First-principles data

r2SCAN meta-GGA run on interstitial Nb in amorphous NbN, largest-void insertion with ionic relaxation, mean of the per-site values (remark: a learned potential made the glass) finished: q_Bader(Nb) at the energy minimum = 1.39 e, V_Bader(Nb) at the energy minimum = 12.7 Å3, atomic magnetic moment of Nb at a local energy minimum = 0 Bohr magnetons, shortest Nb–X distance (X = any atom), relaxed geometry = 2.10 Å